Crystal & Symmetry & System & Functional & Remark & Result \\
\hline
Ag3SF2 & Immm & - & PET-MAD-S 1.6 (machine-learned potential) & - & atomic volume 15.9 Å3/atom \\
Al2BP2As & P3m1 & (11-20) surface, 9.2 Å film & LDA & doubtful: it includes the strain energy of another functional's geometry & surface energy σ 0.95 J/m^2 \\